Simulation summary

The N<sub>O</sub> defect in HfO<sub>2</sub> (Pca2<sub>1</sub>) (charge 0, spin 1/2, on the O site with 3 Hf at a mean 2.10 Å, about C1 symmetry, nucleus: Hf with 1 N at 2.10 Å and 6 O at 2.11 to 2.24 Å, 2.1 Å from the atom with the most spin) was studied in DD-PBE0 on HSE06 geometries (remark: the electron may be partly the host's own; the isotropic part lacks core polarization), where its isotropic hyperfine coupling constant of ¹⁷⁷Hf equals -24.6 MHz and its b(¹⁷⁷Hf) in A∥ = a + 2b equals 0.68 MHz.